Computed values

DFT (PBEsol) gives a (1 0 1)-oriented surface of Sc-Pt-Sn compound Sc5Pt4Sn [P4/mmm] (12.8 Å thick) (remark: doubtful) a density of states within about 0.2 eV of the Fermi level of 0.719 states/eV per atom.

r2SCAN meta-GGA gives the (110) surface of Sr3BeN2O [P4/mmm] (10.6 Å film) an ionization potential of 2.87 eV.

r²SCAN+D3(BJ)-ATM+SOC gives a (1 1 0)-oriented surface of Ti-V-Ir compound TiV2Ir [F-43m] (4.3 Å thick) (remark: doubtful: it includes the strain energy of another functional's geometry) a surface energy of 2.86 J/m².

DFT (PBEsol) predicts that a (001) film of Au5Ag6Ga (about 12 Å thick ({110} on the underlying tetragonal axes)) has a work function of 4.75 eV.